Calculated properties

formula & system & method & remark & result \\
\hline
free-standing (100) slab of tetragonal (P42/nmc) ZrO$_2$ with 8 cation layers & indexed on a 3.6 × 3.6 × 5.2 Å cell, with 3 × (O replaced by NH) on each face per 37 Å² cell & LDA on r2SCAN+rVV10 geometries & not checked against measurements; it may have no barrier to the lower form; rough, as the bare film leaves this phase; only metastable & surface functionalization energy per O replaced by NH (from the bare film, reactant NH$_3$, byproduct H$_2$O, negative if downhill) 1.072 eV \\
free-standing (001) slab of polar orthorhombic (Pca21) Hf$_{0.5}$Zr$_{0.5}$O$_2$ with 6 cation layers & polar axis c, Hf and Zr in alternate planes, with 1 H2O taken up on each face and 1 × (H⁺ taken off on the positive face and H⁺ added on the negative face) per 26 Å² cell & r2SCAN on r2SCAN+rVV10 geometries & not checked against measurements; rough, as the bare film leaves this phase & total adsorption energy E$_{ads}$ of H$_2$O per cell, referenced to the clean film (negative = exothermic) -2.896 eV \\
free-standing (110) slab of tetragonal (P42/nmc) HfO$_2$ with 6 cation layers & indexed on a 3.6 × 3.6 × 5.2 Å cell, with 1 × (3 O replaced by 2 N) on each face per 26 Å² cell & LDA on r2SCAN+rVV10 geometries & not checked against measurements; it may have no barrier to the lower form; the bare film was held to its symmetry; only metastable & energy to replace 3 O of the bare film with 2 N, using NH$_3$ and producing H$_2$O (negative if favored) 4.659 eV \\
10-cation-layer free-standing (110) slab of NaCl-type MgO (Fm-3m) & 2×2 cell, with 2 NH3 taken up on each face per 50 Å² cell & r2SCAN+rVV10 & - & binding energy per adsorbed NH$_3$ relative to the pristine film (negative for favorable binding) -2.024 eV \\